crystal  symmetry  method  result
CdGa2Te2Se2  C2  r2SCAN+rVV10  elastic constant (C44) 29.9 GPa; elastic constant (C55) 15.2 GPa; elastic constant (C66) 27.2 GPa; elastic constant (C15) -1.9 GPa; elastic constant (C25) -0.2 GPa; elastic constant (C35) 0.6 GPa
V2CoNi  P4/mmm  r2SCAN meta-GGA  nearest neighbours (V–Co) 2.51 Å; nearest neighbours (Ni–Ni) 2.55 Å
LiAg5Br8  I-4  r2SCAN+rVV10  unscreened plasma energy of free electrons 1.96 eV; least unscreened plasma energy over polarisations 1.23 eV; lowest plasmon 1.60 eV; width of clear window above plasmon 0.00 eV; sunlight absorbed by an opaque piece 76 %; daylight through a 10 nm film 92 %
Bi2ZnVO6  P4mm  r2SCAN+U  distance to the next valence band of its spin 0.50 eV
Bi2CuTiO6  P21/c  r2SCAN+U  volume 12.3 Å³ per atom
BiCuOTe  P4/nmm  r2SCAN meta-GGA  hydrostatic bulk modulus 75.0 GPa
LaRhGe3  I4mm  r2SCAN meta-GGA  colour CIELAB (L*) 78; colour CIELAB (a*) 1; colour CIELAB (b*) 2; colour CIELAB (C*) 2
BaAg2ZrBr8  P-1  r2SCAN+rVV10  electron density of states mass 2.7 m_e; effective density of conduction states at 300 K 1.1e+20 per cm³; distance to the next conduction band 0.05 eV; hole mass 3.7 m_e; hole density of states mass 5.6 m_e; effective density of valence states at 300 K 3.3e+20 per cm³